Computed values

We ran r2SCAN on a Ga atom (bonded to 4 O; 3.10 Å from the defect) at an O vacancy holding one H (charge -1; as H on metal; the missing O was bonded to 3 Ga; nearest metals Ga at 1.8 Å, Ga at 1.8 Å, Ga at 1.9 Å, Zn at 3.6 Å and Ga at 3.6 Å) in Ga-Zn-O in the amorphous phase (Ga:Zn at. ratio 5:1) (remark: not checked against measurements; a learned potential made the glass; metals trap two of the electrons; without the cell's charged background, about 0.2 eV higher per unit of positive charge; with the core hole its sign may differ) and found that its initial-state contribution to the Ga 1s binding energy shift from the average over Ga atoms in the defect-free film is -0.24 eV and its defect-induced initial-state shift in the Ga 1s binding energy of the same atom is -0.06 eV.

We ran r2SCAN on a Ga atom (bonded to 4 O; 3.56 Å from the defect) at interstitial H (charge +1; as a hydroxyl; nearest metals Ga at 2.4 Å, Ga at 2.5 Å, Ga at 2.8 Å, Ga at 3.0 Å and Ga at 3.1 Å) in Ga2O3 (amorphous) (remark: not checked against measurements; a learned potential made the glass; includes a lasting rearrangement of the glass; without the cell's charged background, about 0.2 eV higher per unit of positive charge; with the core hole its sign may differ) and found that its initial-state contribution to the Ga 1s binding energy shift from the average over Ga atoms in the defect-free film is 0.05 eV and its defect-induced initial-state shift in the Ga 1s binding energy of the same atom is 0.25 eV.